Calculated properties

We ran DFT-r2SCAN on SrYMnS4 (P-1) and found that its bulk modulus is 43 GPa. When MoN (P63/mmc) is calculated with DFT-r2SCAN, the unscreened plasma energy of free electrons is 6.84 eV, the least unscreened plasma energy over polarisations is 3.50 eV, the lowest plasmon is 15.39 eV, the plasmonic quality −ε1/ε2 at 633 nm is 0.78, the sunlight absorbed by an opaque piece is 32 % and the daylight through a 10 nm film is 36 %. We ran DFT-r2SCAN on CaV2TeO8 (C2/m) and found that its energy of formation is -2.32 eV/atom. When Au3InBi2 (Cmcm) is calculated with r2SCAN+rVV10, the bulk modulus is 89 GPa. We ran r2SCAN+rVV10 on the 121Sb Mössbauer effect in SbCl3 (antimony trichloride) (Pnma) and found that its isomer shift against InSb (Sb) is -6.28 mm/s, its quadrupole coupling (Sb) is 10.83 mm/s, its field gradient Vzz (Sb) is -24.7 ×10²¹ V/m² and its field gradient's asymmetry (Sb) is 0.23. We ran DFT-r2SCAN on Y4AsSe3 (I4/mmm) and found that its states at the Fermi level is 0.40 per eV per atom. We ran DFT-r2SCAN on LiSm2IrO6 (P2_1/c) and found that its largest spin moment within a sphere without 4f moments is 0.80 μB and its best other order less best altermagnet is -21 meV per magnetic atom. When Sr3Ge5 (P-62m) is calculated with DFT-r2SCAN, the field gradient Vzz (Sr) is 2.23 ×10²¹ V/m², the field gradient's asymmetry (Sr) is 0.91, the quadrupole coupling size (Sr) is 16.5 MHz and the highest NQR line (Sr) is 2.55 MHz.